First-principles data

Within HSE06, In2CO [R-3m, no. 166] is found to have a V/N of 14.6 A^3/atom.

Within PET-MAD-S 1.6 (machine-learned potential), ordered Zr0.5Ti0.5O2 [C2, no. 5] ((001) biaxial strain, ε = -3%) is found to have a V/N of 12.7 A^3/atom.